DFT results

| compound | symmetry | system | functional | remark | result |
|---|---|---|---|---|---|
| hydrogen interstitial near the heterointerface of an amorphous SiO2 film on amorphous InGaZnO4 | - | on the a-InGaZnO4 side, 1.9 Å from interface 2, bonds: 1 O at charge +1, 1 Zn at charge -1 | TASK | one site in one model; a metastable level in HSE06; the glass itself may hold the carrier; the H stays a proton, with its electrons on the stack's own atoms; the same calculation in HSE06 missed its lab check | trap energy ET − EV for the 0/-1 transition, with respect to the a-InGaZnO4 valence band 1.56 eV |
| gas-phase dissociative ionization e⁻ + MgCl(NEt2) → MgCl⁺ + NEt2 + 2 e⁻ | - | - | ωB97M-V//ωB97X-D3(BJ) | not checked against measurements | thermodynamic threshold energy at 0 K 10.68 eV |
| zinc-blende SiGe | F-43m, #216 | vacancy on the Si sublattice adjacent to a P dopant on a Ge site, an ordered alloy, charge 0, spin 1/2, about Cs symmetry, nucleus: Ge with 3 Si at 2.41 to 2.50 Å, 3.64 Å from the atom with the most spin, mean of 2 alike | DFT-HSE06 | rough, as it's sensitive to the k-mesh; the isotropic part lacks core polarization | a_iso(⁷³Ge) -24.9 MHz; anisotropic ⁷³Ge hyperfine coupling constant b (A∥ = a + 2b) -1.33 MHz |
| baddeleyite (zirconium(IV) oxide) | - | H interstitial defect adjacent to a Ta dopant on a Zr site, charge state 0, C1 symmetry | HSE06 at r2SCAN's lattice | - | H–Ta bond length at the defect 1.737 angstrom |
| bare ruthenium(0001) | - | reaction [C4H9S]* + CoCp(CO)2 → C5H5* + [C4H9S]Co(CO)2 (CoCp(CO)2 = dicarbonyl(cyclopentadienyl)cobalt) at a full inhibitor layer of butanethiol (bound by BuSH → C4H9S* + ½ H2; 5.7 per nm²), 1.57 nm² periodic slab, gas held at 10 Pa | transition-state theory on optB88-vdW//r2SCAN+rVV10 | not checked against measurements; a higher saddle may lie on the way; an inhibitor lifts off the surface, over an unknown barrier; from a constrained structure, not a true saddle; includes a rearrangement of the surface; other bonds change too; the products lie above the transition state; the top may be a constrained point on the way into the layer; with estimated vibrations | Arrhenius activation energy for reaction from the adsorbed state (250 °C) 2.23 eV; log10 k_fwd (k_fwd in s⁻¹, adsorbed reactant) at 250 °C -9.9; log10 of the fraction of impinging molecules that react at 250 °C -25.7 |
| the aqueous reaction CH3C(O)OOH + Ge(OH)3(SnH3) → CH3COOH + Ge(OH)3(OSnH3) | - | undissociated molecules at 1 mol/L in pure water, no explicit solvent | DLPNO-CCSD(T)/CBS//B3LYP-D4 plus ωB97M-V/SMD solvation | checked against only a few measurements | Gibbs free energy of reaction at 25 °C -367.8 kJ mol⁻¹ |
| Rh2 Si1 | Pnma, #62 | off-stoichiometric, +0.2 at.% Si | r2SCAN + dilute-defect thermodynamics | this method missed its lab check on diffusion in compounds; a lower path may exist | effective activation energy for diffusion via Si vacancies along the b axis at 300 °C (formation + migration) 6.17 eV; Q_eff ∥ b (300 °C, Rh antisite-vacancy pair, formation + migration) 9.78 eV; effective Ea of diffusion by the divacancy mechanism at 300 °C, b direction, sum of formation and migration energies 4.72 eV |
| V_Si near the interface of a pseudomorphic Si0.5Ge0.5 epilayer on Si(001) | - | 2.0 Å into the Si from interface 1, Si coordination 4 | DFT-HSE06 | one site in one model; one charge is only metastable; a nearby site is lower; a lower state of another sort isn't counted; this method missed its lab check | defect transition level above the valence band of Si0.5Ge0.5 for charge +1 → 0, without lattice relaxation after the transition -0.14 eV; reorganization energy in the final charge state, q = +1 → 0 0.15 eV; mass-weighted structural difference between the equilibrium geometries in charge states +1 and 0 4.9 amu^½ Å |
| InGaZnO4 in a low-density amorphous state at 5.24 g/cm³ | - | O atom (bonded to 2 In and 1 Zn at 2.00 to 2.08 Å), quenched sample no. 8, free of defects | r2SCAN with semicore states | such values missed their lab check; a learned potential made the glass | C_Q (e²qQ/h) of ¹⁷O 6.01 MHz |
| hydrogen-transfer step HCOOH* + Me-amd* → HCOO* + HMe-amd* over Rh(111) | - | HMe-amd: N,N'-dimethylacetamidine, Me-amd: N,N'-dimethylacetamidinate | RPBE//rev-vdW-DF2 | not checked against measurements | reaction energy relative to isolated adsorbed species, without coadsorbate interactions -0.06 eV |
| ZrO2 with the monoclinic P21/c structure and dual cation substitution by Y (6.25%) and Nb (6.25%) | - | 0% biaxial strain relative to the polar phase's (001) plane, lowest-energy orientation for this phase, one Zr28Y2Nb2O64 SQS cell | DFT (LDA) | not checked against measurements | energy difference from the polar Pca2_1 film, E − E_film(Pca2_1) -29.4 meV per formula unit |
| clean Mo(110) compared with amorphous TiO2 with an OH density of 4.1 nm⁻² | - | initial uptake of TiCl4 with no inhibitor, precursor pressure of 10 Pa | transition-state theory on rev-vdW-DF2//r2SCAN+rVV10 (no better than guessing on published processes) | this method missed its lab check on sticking probabilities; first steps on ideal surfaces, not a film's selectivity; one patch of a glass that a learned potential made; this approach missed its lab check on selectivity; uptake on Mo(110) may be too high; uptake on TiO2 may be too high | log10 of the ratio of the uptake rate on Mo(110) to that on TiO2 at 150 °C 0.0; log10 of the ratio of the uptake rate on Mo(110) to that on TiO2 at 250 °C 0.0; log10 of the ratio of the uptake rate on Mo(110) to that on TiO2 at 350 °C 0.0 |